DFT results

MoTi4 in C2/m by r²SCAN → Ti-site bond length averaged over the 14 nearest neighbours 3.002 angstrom
Ti2Cu in P21/m by r²SCAN → Ti-site bond length averaged over the 14 nearest neighbours 2.932 angstrom